Computed values

Within DD-PBE0 on HSE06 geometries, a nitrogen interstitial (Nᵢ) in 2H-aluminum nitride (charge +2, spin 1/2, about C1 symmetry, nucleus: Al with 4 N at 1.83 to 1.95 Å, 2.75 Å from the atom with the most spin) is found to have a ²⁷Al CQ of 18.6 MHz and an atomic spin population (Voronoi partitioning) of 0.033 electrons.
CN-covered Si-terminated NiSi₂(111) (simulation cell of 1.15 nm² in the surface plane) was studied in RPBE//rev-vdW-DF2 (remark: not checked against measurements; the surface itself rearranges; at best metastable in rev-vdW-DF2; lies above a mixture of thinner and denser layers in rev-vdW-DF2; may be far too high, as forms that rebuild the surface were set aside), where its mean formation energy per adsorbate at 13.0 per nm², referenced to CH₄(g), NH₃(g) and H₂(g) equals 3.62 eV and its mean formation energy per adsorbate at 13.9 per nm², referenced to CH₄(g), NH₃(g) and H₂(g) equals 3.61 eV.
The reaction F* + BuSH → SBu* + HF (BuSH = butanethiol) on amorphous SiO₂ surface with 4.1 F atoms per nm² (1.45 nm² supercell, gas pressure 10 Pa) was studied in transition-state theory on HSE06-D3(BJ)//r2SCAN+rVV10 (remark: r2SCAN+rVV10 missed its lab check on sticking probabilities; one patch of a glass that a learned potential made; the slab has a lower form; with estimated vibrations), where its log10 of the net turnover frequency in s⁻¹ at 150 °C, neglecting competing reactions equals -13.9, its log10 of the net turnover frequency in s⁻¹ at 250 °C, neglecting competing reactions equals -11.3, its log10 of the net turnover frequency in s⁻¹ at 350 °C, neglecting competing reactions equals -9.6 and its log10 of the net turnover frequency in s⁻¹ at 450 °C, neglecting competing reactions equals -8.3.
Within PBE0-D3(BJ), the gas-phase reaction HfH4 + H2O → HfH3(OH) + H2 is found to have an absolute value of the TS imaginary frequency of 964 1/cm, a RTS(O-H) for bond breaking of 1.148 Å, a RTS(Hf-H) for bond breaking of 1.977 Å, a d(H-H) of the forming bond in the transition state of 1.129 Å and a length of the incipient Hf-O bond at the first-order saddle point of 2.144 Å.
Within RPBE//rev-vdW-DF2, SiF adlayer on the Mo(111) surface (simulation cell of 1.2 nm² in the surface plane) (remark: a forced packing, past saturation) is found to have a mean formation energy per adsorbate at 13.3 per nm², referenced to HF(g), SiH₄(g) and H₂(g) of -1.60 eV.
A surface Hf atom (bonded to 5 F and 3 O; 2.1 Å below the adsorbate-free surface's top heavy atom) beside reacted HfI4 (split into HfI3 (on F) and I (on Hf)) on fluorinated monoclinic HfO2(-111), with 18.3 F per nm² (coverage 0.76 per nm²) was studied in r2SCAN ΔSCF on r2SCAN+rVV10 geometries (remark: its lab check passed, but had no case like this; the surface is metastable, as it has a lower form; its calibration, in a metal, may not carry over; other products may be lower; less sure for a transition metal in a compound), where its Hf 4f7/2 binding energy (referenced to the vacuum level of the adsorbate-free surface, calibrated to one measured line) equals 24.23 eV.
Within r2SCAN+rVV10, the reaction Ga (adatom) + In (top layer) → Ga (top layer) + In (adatom) (incorporation of an adatom) on bare InP(110) (periodic cell with a 1.47 nm² cross section) is found to have a mean length of the Ga atom's bonds to the host (as an adatom) of 2.85 Å and a mean length of the Ga atom's bonds to the host (in the top layer) of 2.32 Å.
a pair of neutral Na and Mo atoms in vacuum (state: lowest found, energy reference: free atoms) was studied in scalar-relativistic MP2 (remark: not checked against measurements), where its interaction potential at an internuclear distance of 0.25 Å equals 5389.5 eV, its interaction potential at an internuclear distance of 0.3 Å equals 3508.3 eV, its interaction potential at an internuclear distance of 0.35 Å equals 2400.8 eV, its interaction potential at an internuclear distance of 0.4 Å equals 1716.1 eV, its interaction potential at an internuclear distance of 0.45 Å equals 1263.1 eV and its interaction potential at an internuclear distance of 0.5 Å equals 935.3 eV.
Within LAK on r2SCAN geometries, an O atom (bonded to 3 In and 1 Zn; 3.70 Å from the defect) at an O vacancy holding one H (charge -1; as H on metal; the missing O was bonded to 3 In and 1 Zn; nearest metals Zn at 1.6 Å, In at 2.1 Å, In at 2.2 Å, In at 3.6 Å and In at 3.7 Å) in amorphous multicomponent oxide with In, Ga and Zn cations in a mole ratio of 4:1:1 (remark: such values missed their lab check; a learned potential made the glass; it may ionize in a larger cell; metals trap two of the electrons, and in HSE06 such forms are almost never as stable as charge +1; includes a lasting rearrangement of the glass) is found to have a ¹⁷O quadrupole coupling C_Q (eQV_zz/h) of -2.95 MHz.
an O vacancy near the interface of Al2O3 on GaN(0001) (1.7 Å into the amorphous Al2O3 from interface 2, the N face, (000-1), of GaN against Al2O3, at a site bonded to 3 Al) was studied in DFT (r2SCAN) (remark: one site in one model; a metastable level in HSE06; the defect moves or rebonds away from this site; the same calculation in HSE06 missed its lab check), where its Fermi level position above the GaN VBM where the stable charge state changes between +1 and 0 equals 1.28 eV.
dissociative ionization of gas-phase InH(NH₂)₂ by electron impact to give In(NH₂)₂⁺ + H + 2e⁻ was studied in ωB97M-V//ωB97X-D3(BJ) (remark: not checked against measurements), where its Eth (thermochemical, 0 K) equals 9.71 eV.
Within DFT (r2SCAN), an O atom (bonded to 3 In and 1 Ga; 3.61 Å from the defect) at an O vacancy (charge 0; the missing O was bonded to 1 In, 1 Ga and 2 Zn; nearest metals Ga at 1.5 Å, In at 1.9 Å, Zn at 2.2 Å, Zn at 2.5 Å and In at 3.5 Å) in a-InGaZnO₄ model prepared by cooling at 270 K/ps (remark: such values missed their lab check; a learned potential made the glass) is found to have a ¹⁷O quadrupole coupling C_Q (eQV_zz/h) of 2.28 MHz and a η (EFG) of 0.49.
Ru interstitial in a-Si₄O₅N₂ (charge state q = +1, electron chemical potential at midgap, average over the cells' most stable sites) was studied in r2SCAN+rVV10 on r2SCAN geometries (remark: not checked against measurements; a learned potential made the glass), where its solution energy referenced to bulk Ru equals 3.47 eV and its solution energy with a gas-phase Ru atom as reference equals -3.20 eV.
gaseous TeF5⁺ (singlet, cation of: tellurium pentafluoride) was studied in ωB97X-D3(BJ), where its smallest tellurium–fluorine internuclear separation (central atom to ligand) equals 1.797 Å, its maximum centre-to-ligand Te–F distance equals 1.807 Å, its θ_min(F–Te–F) equals 90 deg and its maximum bond angle θ(F-Te-F) equals 180 deg.
Within transition-state theory on r2SCAN+rVV10 (no better than guessing on published processes), the initial uptake of MoF6 after the inhibitor bis(dimethylamino)dimethylsilane (100 Pa; a full layer wherever it stays) on bare W(110) versus amorphous Si3N4 with 4.3 NH2 and 4.3 NH per nm² (precursor at 10 Pa) (remark: this method missed its lab check on sticking probabilities; first steps on ideal surfaces, not a film's selectivity; one patch of a glass that a learned potential made; the slab has a lower form; this approach missed its lab check on selectivity; uptake on W(110) may be too high) is found to have a log10 of the ratio of the uptake rate on W(110) to that on Si₃N₄ at 250 °C of 0.2 and a log10 of the ratio of the uptake rate on W(110) to that on Si₃N₄ at 400 °C of 1.0.
Within ωB97M-V//r2SCAN+rVV10, the reaction O-H* + Hf(NMe2)4 → O-Hf(NMe2)3* + HNMe2 (Hf(NMe2)4 = tetrakis(dimethylamido)hafnium) at a full inhibitor layer of trimethoxy(propyl)silane (bound by Si(nPr)(OMe)3 + H* → SiC5H13O2* + CH4O; 1.6 per nm²), less one molecule per cell, on amorphous Ta₂O₅ film surface with an areal OH density of 4.7/nm² (lateral cell area: 1.27 nm²) (remark: not checked against measurements; a higher saddle may lie on the way; an unconfirmed saddle; one patch of a glass that a learned potential made; the slab has a lower form) is found to have an apparent barrier (transition state vs. separated reactants) of -1.37 eV.